Calculated properties

formula  space group  system  method  result
As2TeS2  C2/m  (20-1) surface  r²SCAN+rVV10  surface energy 0.31 J/m2
Sr2GaGeP  P21/m  -  AMSET without the carriers' screening of phonons (r²SCAN's bands fitted to HSE06's, with spin-orbit coupling)  polar optical phonon (POP) fraction of intrinsic hole scattering at 600 K 96 %; AMSET p-type PF_best/PF_worst at 600 K and the optimal doping for the best axis 26.3; peak thermoelectric power factor (PF) for holes along the most favorable axis calculated with AMSET at 600 K 27.1 μW/(cm K²); p-type conductivity at p = 10¹⁹ cm⁻³ and 600 K (AMSET) 110 S/cm; μh (p = 10¹⁹ cm⁻³, 600 K, AMSET) 68 cm² V⁻¹ s⁻¹
LaMg4Ni  Pmma  (211) surface, non-spin-polarized  r2SCAN  work function 3.46 eV
ZnIn2SnP4  I-42m  -  r²SCAN+rVV10  LTC in the direction of easiest heat flow at 300 K from the phonon Boltzmann equation at the r2SCAN level 39.73 W/m·K